compound  space group  method  result
orthorhombic BaHgS2  Pmc2_1  r2SCANh  net magnetization 0.00 μB/atom
double perovskite Ca2NiWO6  -  r2SCAN+U  net magnetization 0.00 μB/atom
Na6BaI8  Fm-3m  r2SCAN+rVV10  enthalpy of formation -1.56 eV atom⁻¹
orthorhombic VCo2B4  Immm  r2SCAN+DMFT at 600 K with a fixed double counting, paramagnetic  PM-state E_gap (DMFT) 0.0 eV; mass renormalisation factor within DMFT 1.24; equal-time local moment from DMFT 1.736 μ_B; local magnetic moment at long times in dynamical mean-field theory 0.08 μ_B